[DFT (r2SCAN)] SrPd5 (P6/mmm): shear modulus = 50 GPa, Young's modulus = 131 GPa
[G0W0 with spin-orbit coupling] Hg2CdS3 (Cc): calculated band gap = 0.80 eV
[DFT (r2SCAN)] PbBiNi2O6 (R3): largest atomic moment = 1.61 μB, magnetisation = 0.08 T, size of the spin polarisation at Fermi level = 61 %, lead of parallel spins over the best other order = -98 meV per magnetic atom
[DFT (r2SCAN)] TbSnGe (Cmcm): shear modulus = 46 GPa, Young's modulus = 114 GPa
[r²SCAN+rVV10] BaB4S7 (Pmn21), Ag(i) defect: volume that one added Ag atom takes up = 25.0 Å³, change of the cell's net moment with one Ag atom added = 0.00 μB
[DFT-PBEsol] HfRh3B(211) slab (Pm-3m): surface energy = 2.59 J/m²
[DFT (r2SCAN)] Zr2CoNi (Fm-3m): shear modulus = 49 GPa, Young's modulus = 131 GPa
[DFT (r2SCAN)] AgCuSe2 (C2/m): volume = 20.7 Å³ per atom
[r²SCAN+U] NaNdFeWO6 (P21) (remark: 4f moments left out): largest atomic moment = 3.42 μB, magnetisation = 0.00 T, lead of parallel spins over the best other order = -5 meV per magnetic atom
[DFT (r2SCAN)] TaRu6Ga5 (Cmmm): volume = 13.8 Å³ per atom
[optB86b-vdW] BiInSe3 (R3m): barrier to sliding = 2.20 meV/Å², barrier to sliding, at the harder gap if there are two = 2.20 meV/Å²
[derived from HSE06, and from the study of doping limits (r²SCAN+rVV10, against HSE06's band edges)] Ge2Sb2Se5 (P-3m1): span between the two doping limits = -0.10 eV
[DFT (r2SCAN)] InOsO4(10-1) slab (P21/c): surface energy = 1.38 J/m²
[DFT (r2SCAN)] Ti2Co3Sn2 (R3m): shear modulus = 72 GPa, Young's modulus = 186 GPa
[r²SCAN+U] VMo2O6 (Pmn21): bulk modulus = 241 GPa
[DFT (r2SCAN)] Rh4GeAs3(10-1) slab (Pm): surface energy = 1.22 J/m²
[DFT (r2SCAN)] BiMg2O4 (Fd-3m): shear modulus = 43 GPa, Young's modulus = 117 GPa
[DFT (r2SCAN)] Ta3Al (Cmcm): energy of formation = -0.19 eV per atom [experiment: Ta3Al (phase not stated): formation enthalpy -37.2 kJ/mol (298 K, Knudsen effusion mass spectrometry)]
[hybrid DFT (HSE06)] Ga4SnSb2Se (I-42m): calculated least direct gap = 0.67 eV, calculated band gap with spin-orbit coupling = 0.53 eV
[DFT (r2SCAN)] Sr2Cu2ZrS5 (C2/m): volume = 20.7 Å³ per atom
[DFT (r2SCAN)] Sc2Co(001) slab (I4/mmm), without spin polarization: work function = 3.58 eV
[r²SCAN+rVV10] Zr3BiTe (P4/nmm): largest atomic moment = 0.53 μB, magnetisation = 0.00 T, size of the spin polarisation at Fermi level = 0.00 %, lead of parallel spins over the best other order = -14 meV per magnetic atom
[r²SCAN+rVV10] Ca8Tm4CuIn4Se20 (P1), without spin polarization: energy of formation = -1.68 eV per atom
[DFT (r2SCAN)] Hf4AlC2N (P63mc): shear modulus = 139 GPa, Young's modulus = 335 GPa